First-principles data

r2SCAN on HSE06 geometries predicts that Pb_Zr in baddeleyite (zirconium(IV) oxide) (charge -1, spin 1/2, about C1 symmetry, nucleus: O with 3 Zr at 2.13 to 2.21 Å and 1 Pb at 2.31 Å, 2.31 Å from the atom with the most spin) (remark: this charge is never the stable one) has a ¹⁷O quadrupole coupling constant of -1.24 MHz and an integrated spin magnetization in the atom's Voronoi volume of 0.107 electrons.
r2SCAN meta-GGA gives the non-polar Pbcn phase of HfO2 with 6.25% of the cations replaced by La and 6.25% by Ta (coherent with the (001) plane of the polar phase at -2% biaxial strain, in its own most stable orientation, one SQS supercell (Hf28La2Ta2O64)) (remark: not checked against measurements) an energy relative to the polar o-phase (Pca2_1) film of -26.3 meV per formula unit.
r2SCAN+rVV10 gives the band of the rock of CH2 bonded to C and N (mixed with the rock of CH3 bonded to C; the lower in wavenumber of 2 such; 2 modes per cell) at the reacting site before the step O-SiH2(NEt2)* + H2O → O-SiH2(OH)* + HNEt2 (earlier: SiH2(NEt2)2 binds at O-H and loses NEt2 as HNEt2) on amorphous InGaZnO4 with 6.9 OH per nm² (1.2 nm² cell) (remark: one small patch, and a learned potential made the glass) a relative weight of the specified vibration in the band of 44 %.
LAK on r2SCAN geometries gives an O atom (bonded to 1 In and 2 Ga; 2.66 Å from the defect) at an O vacancy holding one H (charge +1; as H on metal; the missing O was bonded to 3 In and 1 Ga; nearest metals In at 2.3 Å, In at 2.4 Å, Ga at 2.4 Å, In at 2.5 Å and Ga at 2.8 Å) in amorphous In-Ga-Zn oxide (In:Ga:Zn = 2:3:1) (remark: such values missed their lab check; a learned potential made the glass) a nuclear quadrupole coupling constant C_Q of ¹⁷O of 5.14 MHz.
r2SCAN+rVV10//rev-vdW-DF2 predicts that the reaction Ni(acac)2* → Ni(CH3C(O)CC(CH3)O)(acac)* + H* on Al/Ni-terminated NiAl(110) precovered with 11.0 H per nm² (1.64 nm² cell, acac: acetylacetonate) (remark: the same calculation in rev-vdW-DF2 missed its lab check on clean surfaces' barriers) has an activation energy from the adsorbed reactant of 2.62 eV, an ETS relative to the gas-phase reactant of 0.48 eV and a difference in gas-referenced transition-state energy between the covered and clean surfaces (covered − clean) of 0.63 eV.
r2SCAN+rVV10 gives the band of the Hf-O stretch of OH bonded to two Hf (the lower in wavenumber of 2 such; one mode per cell) at the reacting site after the step O-H* + HfCl4 → O-HfCl3* + HCl on OH-covered monoclinic HfO2(-111) (2.3 terminal OH nm⁻², 2.3 bridging OH nm⁻²) (in-plane cell area of 1.3 nm²) (remark: the product may have lower forms) a mean bond distance of the stretching bonds of 2.146 Å and a Cartesian interatomic force constant along the bond of 6.4 eV/Å².
r2SCAN+rVV10 gives a shorted capacitor of polar (Pca21) ZrO2 (001) between N-ended ZrN(111) electrodes (8 cation planes thick, rock-salt ZrN strained to fit the film, single domain, polarization counted from cubic fluorite, at the interface that the polarization points away from) (remark: not checked against measurements; the electrode is strained by up to 6.2%; an electrode reconstructed; an interface reacted; the film reconstructed here) an areal density of contacts between oxygen in the film and zirconium in the electrode of 11.3 per nm², a shortest distance from a film oxygen atom to an electrode zirconium atom of 1.94 Å, an average O(film)–Zr(electrode) contact distance of 2.14 Å, an areal density of contacts between zirconium in the film and nitrogen in the electrode of 5.0 per nm², a shortest distance from a film zirconium atom to an electrode nitrogen atom of 2.11 Å and an average Zr(film)–N(electrode) contact distance of 2.19 Å.
DD-PBE0 on HSE06 geometries gives the Ge_Al–Y_Al center in alpha-aluminum(III) oxide (charge 0, spin 1/2, about C3 symmetry, nucleus: O with 2 Al at 1.83 to 1.85 Å, 1 Ge at 2.12 Å and 1 Y at 2.27 Å, 2.12 Å from the atom with the most spin, mean of 3 alike) (remark: this charge is never the stable one) an isotropic ¹⁷O hyperfine constant A_iso of -71.5 MHz, an electron–nuclear dipolar coupling constant T for ¹⁷O (A∥ = A_iso + 2T) of -11.5 MHz, a ¹⁷O quadrupole coupling constant of 3.23 MHz and an integrated spin magnetization in the atom's Voronoi volume of 0.069 electrons.
transition-state theory on PBEsol gives a single Ir adatom at an A step (with a square microfacet) of Pt(111) (remark: the same calculation in r2SCAN+rVV10 missed its lab check on barriers; functionals disagree on its spin; the prefactor is assumed, and may be tenfold off; only a scale, as the barrier is under 3 kT) an exchange-mediated step-descent rate per path, 250 °C of 3.3e+11 s⁻¹ and an exchange-mediated step-descent rate per path, 400 °C of 5.4e+11 s⁻¹.
r2SCAN on r2SCAN+rVV10 geometries predicts that a Sn atom (in C6H18N3Sn; bonded to 3 N, and to O of the surface) of the adsorbed product of the step O-H* + Sn(NMe2)4 → O-Sn(NMe2)3* + HNMe2 on Ge(100)-(2×1), with one OH and one H on each dimer, and every OH on the same side of the row (coverage 0.78 per nm²) (remark: the product may have lower forms; less sure, as electrons probably drifted into a level that the hole pulls down) has a q_Bader(Sn) with the core hole (hole charge included) of 2.38 e and an adsorbate Bader electron gain in the core-hole state (overstates charge transfer) of 0.25.
HSE06 on r2SCAN+rVV10 geometries predicts that polar orthorhombic HfO2 (space group 29) with a cation-site Sn fraction of 6.25% (coherent with the (111) plane of the polar phase at 0% biaxial strain, in its own most stable orientation, one SQS supercell (Hf30Sn2O64)) (remark: not checked against measurements) has an energy relative to the polar o-phase (Pca2_1) film of 0.0 meV per formula unit.
r2SCAN meta-GGA gives N_O in alpha-tin(II) oxide (charge -1, S4 but nearly D2d symmetry, local vibrational mode: the only one, 2-fold degenerate) (remark: its lab check passed, but had no case like this) a wave number within the harmonic approximation of 568 1/cm, a harmonic vibrational wavenumber (fewer displacements, as in the comparison of functionals) of 570 1/cm and a harmonic vibrational frequency with the defect's ¹⁴N replaced by ¹⁵N of 554 1/cm.
LAK on r2SCAN geometries predicts that heavily Bi-doped GaN (P6₃mc) at a doping level of 6.1×10²⁰ cm⁻³ (1.39% of N replaced) (periodic dopants in the neutral charge state, lattice vectors of the r2SCAN-relaxed undoped host, spin-orbit effects omitted) (remark: not checked against measurements) has an EV(doped) − EV(undoped) with the host cores aligned of -0.090 eV, a valence-band-edge spectral weight after doping of 87 %, a Bi contribution to the valence band maximum of 0.8 %, a dopant-induced CB edge shift (host-core reference) of 0.009 eV, a band-unfolding weight of the CBM state of 96 % and a Bi contribution to the conduction band minimum of 0.5 %.
r2SCAN with HSE06 band edges predicts that Be_Ga in Al3GaP4 (space group P-43m) (ordered structure, atoms exchanged with the bulk elements) (remark: not checked against measurements) has a defect formation enthalpy with the Fermi energy at midgap of 0.65 eV and a q minimizing the formation energy E_f(q) at EF = Eg/2 above the VBM of -1 e.
r2SCAN meta-GGA predicts that an O atom (bonded to 2 In and 1 Ga at 1.85 to 2.14 Å) in amorphous indium-gallium oxide (2:1 In:Ga) (quenched, defect-free, sample ID 5) (remark: such values missed their lab check; a learned potential made the glass) has a nuclear quadrupole coupling constant C_Q of ¹⁷O of 5.44 MHz and an asymmetry ηQ of the quadrupole coupling tensor of 0.62.
rev-vdW-DF2 gives AlCl2(iPr-amd) adsorbed on Al-terminated Ni2Al3(10-11) (iPr-amd: N,N'-diisopropylacetamidinate) (remark: this method missed its lab check; some starts fell apart, so it may be short-lived) a surface binding energy of the adsorbate, Eb (negative if bound) of -1.73 eV and a formation energy relative to Al(s), CH4(g), NH3(g), HCl(g) and H2(g) of 1.29 eV.
rev-vdW-DF2 gives an ordered monolayer of the alkyne C8H6 (R-C≡CH → RCC* + ½ H2, R = phenyl) on bare Ir(111) (3.93 molecules per nm², 2 per cell) an average number of molecule–surface bonds of 4 per molecule and a mean bond length between adsorbate C and surface Ir of 2.06 Å.
r2SCAN+rVV10 predicts that the band of the N-H stretch of hydrogen-bonded NH2 bonded to Hf and Si (the lower in wavenumber of 2 such; one mode per cell) at the reacting site after the step N-HfCl(NH2)2* + NH3 → N-Hf(NH2)3* + HCl (earlier: HfCl4 binds at N-H and loses Cl as HCl, then NH3 replaces the grafted group's Cl with NH2, releasing HCl (twice)) on β-Si3N4(0001) with 6.0 NH2 and 6.0 NH per nm² (1.5 nm² cell) (remark: the product may have lower forms) has a mean bond distance of the stretching bonds of 1.030 Å, a Cartesian interatomic force constant along the bond of 34.5 eV/Å² and a HB length (H...N) of 2.08 Å.
rev-vdW-DF2 predicts that the reaction Al(iPr-amd)I2* → AlI2* + iPr-amd* on Al/Cu-terminated θ-CuAl2(101) (iPr-amd: N,N'-diisopropylacetamidinate) has a dTS(Al-N), breaking bond of 3.04 Å, a modulus of the imaginary harmonic frequency of the transition structure on a rigid slab of 54 1/cm, a net adsorbate charge at the transition state from Bader analysis of -0.87 e and a zero-point energy correction to the forward activation energy of -0.04 eV.
r2SCAN-D4//ωB97X-D3(BJ) predicts that the reactant complex (RC) of the protolysis Ru(NH2)Cl3(g) + NH3(g) → Ru(NH2)2Cl2(g) + HCl(g) (multiplicity: singlet) (remark: not checked against measurements) has a ΔH_298 with respect to the isolated reactants of -130.6 kJ/mol.
GGA-PBEsol gives isolated Cu(ads) at step B (triangular microfacet) of Ti(0001) a ΔE(terrace → step foot) of -0.346 eV.
HSE06 on r2SCAN geometries predicts that an O atom (bonded to 3 Ga at 1.88 to 1.91 Å) in amorphous Ga2O3 (quenched, defect-free, sample ID 5) (remark: such values missed their lab check; a learned potential made the glass) has a nuclear quadrupole coupling constant C_Q of ¹⁷O of 4.85 MHz.
ωB97M-V/SMD//B3LYP-D4 predicts that the aqueous cleavage of the B-O bond of BF2-OSi(OH)3 (a cluster model of borosilicate glass) by water (helped by NH3) (3 further explicit waters, etchant at 1 mol/L, associative path) (remark: this method missed its lab check; the change with temperature is unreliable; rough, as its top isn't a saddle) has a largest free energy barrier at 80 °C measured from the reactants or any preceding minimum of 82.1 kJ/mol and a log10 of the Eyring rate constant per bond (s⁻¹) at 80 °C and 1 M etchant of 0.7.
r2SCAN+rVV10 predicts that the band of the O-H stretch of weakly hydrogen-bonded OH bonded to Si (one mode per cell) at the reacting site before the step O-H* + O-HfI3* → (O)2HfI2* + HI (earlier: HfI4 binds at O-H and loses I as HI) on SiO2 (amorphous, surface OH: 4.1 nm⁻²) (in-plane cell area of 1.5 nm²) (remark: not checked against measurements; one small patch, and a learned potential made the glass) has an IR intensity per cell with the field normal to the surface of 140 km/mol.